Calculated properties

Crystal	Symmetry	Theory	Average volume per atom [Å³/atom]
Hf2PdSb3	P-4m2	DFT-LDA	21.0
PNO	I212121	r2SCAN meta-GGA	12.4